DFT results

According to HSE, an Er<sub>Dy</sub> center in C-type Dy<sub>2</sub>O<sub>3</sub> (substitutional site 8a, coordination number 6 with O ligands, mean bond length at the site 2.28 Å) (remark: this charge state isn't settled) has a d<sub>min</sub>(Er–O), q = +2 of 2.13 Å and a distance of the Er atom from the lattice site, charge +2 of 0.34 Å.

At the GGA-PBEsol level, La at the Si site in amorphous HfO<sub>2</sub> and amorphous SiO<sub>2</sub> between TiN(001) electrodes with 1.7 additional O per nm² (3.5 Å from the electrode's outer plane at interface 2 (with the amorphous SiO2), in the amorphous SiO2, at a site bonded to 4 O, 8.6×10¹³ per cm²) (remark: one site in one model; the defect moves or rebonds away from this site; includes another atom's leaving its site; not checked against measurements) shows a formation energy at the electrode's Fermi level (against double hcp La and Si) of -0.91 eV.

At the rev-vdW-DF2 level, the band of the Si-O stretch of OH bonded to Si (mixed with the motion of the slab's own bonds; bend of OH bonded to Si; the lower in wavenumber of 2 such; 2 modes per cell) at the reacting site after the step Mg-O-H* + HfCl4 → Mg-O-HfCl3* + HCl (earlier: MgCp2 binds at O-H and loses Cp as CpH, then H2O replaces the grafted group's Cp with OH, releasing CpH) on α-cristobalite SiO<sub>2</sub>(101) slab bearing 4.9 single silanols (≡Si-OH) per square nanometer of surface (cell area 1.6 nm²) (remark: not checked against measurements; the product may have lower forms) shows an IR intensity per cell from the dynamic dipole normal to the surface of 16 km/mol.

According to r2SCAN+rVV10, an O atom (in CH4InO; bonded to H and In; accepting 2 H bonds from O) of the adsorbed product of the step O-InMe2* + H2O → O-InMe(OH)* + CH4 (earlier: InMe3 binds at O-H and loses Me as CH4) on SnO<sub>2</sub>(110) (rutile), hydroxylated, with 4.7 terminal OH/nm² and 4.7 bridging OH/nm² (adsorbate coverage of 0.78 per nm²) (remark: the product may have lower forms) has a bonded O–H distance of 0.96 Å, a bonded O–In distance of 2.07 Å, a minimum H···A hydrogen-bond distance with this atom as acceptor A and O as donor of 1.63 Å and a height h above the top non-H atom of the adsorbate-free slab of 1.3 Å.

At the r2SCAN on HSE06 geometries level, Sn on Hf's site next to Sn on Hf's site in monoclinic HfO2 (space group P21/c) (charge +1, spin 1/2, about C1 symmetry, nucleus: Sn with 6 O at 2.03 to 2.20 Å, part of the defect, 3.88 Å from the atom with the most spin) shows a spin-up minus spin-down electron count in the atom's Voronoi cell of -0.001 electrons.

At the r2SCAN on HSE06 geometries level, the O<sub>N</sub>-Ti<sub>Al</sub> associate in wurtzite AlN (charge +1, spin 1/2, about Cs symmetry, nucleus: Ti with 3 N at 1.94 to 2.07 Å and 1 O at 2.10 Å, part of the defect and with the most spin) (remark: transition-metal guests' couplings missed their lab check; the orbital term is left out, and may be large; in a test radical the isotropic part was over 25% off the all-electron value) shows a ⁴⁷Ti anisotropic hyperfine coupling b (A∥ = a + 2b) of 14.7 MHz.

According to r²SCAN, interstitial Zr in monoclinic ZrO2 (space group P21/c) (net spin 0 μB at charge 0 and 1 μB at charge -1, in a metastable form at charge 0) (remark: one vibration describes it poorly; such values missed their lab check) has a Huang–Rhys factor in charge state 0, starting from the geometry of charge state -1 of 32, an effective vibrational energy ħΩ of the charge 0 state along the 0/-1 configuration coordinate of 14 meV and an effective vibrational energy ħΩ of the charge -1 state along the 0/-1 configuration coordinate of 19 meV.

According to transition-state theory on RPBE//r2SCAN+rVV10, the reaction O-H* + ZrCp(NMe2)3 → O-Zr(C5H5)(NMe2)2* + HNMe2 (first ligand exchange) on chlorinated α-Al2O3(0001), with 5.1 terminal Cl and 5.1 bridging OH per nm² (1.37 nm² cell) (remark: r2SCAN+rVV10 missed its lab check on barriers; a higher saddle may lie on the way; a lower path may exist; the saddle covers only a later part of the step) has a log10(k/s⁻¹) from an intermediate at 100 °C of -69.3, a log10(k/s⁻¹) from an intermediate at 200 °C of -51.9, a log10(k/s⁻¹) from an intermediate at 300 °C of -40.6 and a log10(k/s⁻¹) from an intermediate at 400 °C of -32.6.

At the r²SCAN level, interstitial O near the interfaces of SiO<sub>2</sub> on 4H-SiC(0001) and (000-1) (SiO<sub>2</sub>/4H-SiC interface 1 (Si face, (0001)), 7.2 Å into the 4H-SiC, bonded to 1 C and 2 Si for q = +2, to 4 Si for q = -2) (remark: one site in one model; one charge is only metastable; its depth differs with its charge; the same calculation in HSE06 missed its lab check) shows a thermodynamic transition level ε(+2/+1) relative to the 4H-SiC valence band maximum of -0.51 eV and a thermodynamic transition level ε(+1/0) relative to the 4H-SiC valence band maximum of -0.07 eV.

At the r²SCAN level, a Ga atom (bonded to 4 O; 2.98 Å from the defect) at interstitial H (charge +1; as a hydroxyl; nearest metals Zn at 2.3 Å, Ga at 2.3 Å, Zn at 2.8 Å, Ga at 2.9 Å and Ga at 3.0 Å) in a-InGaZnO (In:Ga:Zn = 1:3:2) (remark: not checked against measurements; a learned potential made the glass; includes a lasting rearrangement of the glass; without the cell's charged background, about 0.2 eV higher per unit of positive charge; with the core hole its sign may differ) shows an initial-state gallium 1s core-electron binding energy minus its mean value in the film without defects of 0.54 eV and a Ga 1s binding energy shift in the initial-state approximation, relative to the same atom without the defect of 0.14 eV.

According to RPBE//r2SCAN+rVV10, the removal of one surface atom as H2O(g) on (111) surface of cubic bixbyite In<sub>2</sub>O<sub>3</sub>, initially clean, following adsorption of 6.8 HCl nm⁻² (1.78 nm² surface cell) (remark: not checked against measurements; a rebuilt layer, which a real surface needn't reach; an upper bound) has an energy of removal at the most favourable site found, using surface ligands where any are needed of 1.04 eV.

At the HSE06 on r2SCAN geometries level, an In atom (bonded to 6 O; 3.66 Å from the defect) at interstitial H (charge -1; as a hydroxyl; nearest metals Ga at 2.4 Å, In at 2.6 Å, Ga at 2.7 Å, Ga at 2.9 Å and Ga at 2.9 Å) in non-crystalline In-Ga oxide of metal composition In:Ga = 1:5 (remark: such values missed their lab check, which had only other elements; a learned potential made the glass; metals trap two of the electrons, and in HSE06 such forms are almost never as stable as charge +1; the sign means little, as η is near 1) shows a ¹¹⁵In NMR quadrupolar coupling parameter C_Q of -240 MHz.